Calculated properties

SnMg2SiN4 [I-4], neutral magnesium vacancy (site 2 of 2), 32 atoms per supercell by DFT-PBEsol -> calculated largest energy gap near the Fermi level 0.989 eV, calculated occupied-unoccupied gap 0.313 eV
SnSi3O8 [C2] by DFT-PBEsol -> G_Hill 23.12 GPa, Young's modulus (Voigt–Reuss–Hill average) 41.38 GPa, transverse wave speed c_T in a polycrystalline solid 2.803 km/s, Debye characteristic temperature from elastic data 359.8 K
CdNa2SiO4 [C2221], neutral helium in an interstitial position, 32-atom supercell, elemental reference states by DFT-r2SCAN -> E_f 0.47 eV
ReVSi4 [C2/m], (100) surface plane, 7.7 Å slab by DFT (LDA) -> electronic density of states near the Fermi level (within about 0.2 eV) 0.701 states/eV per atom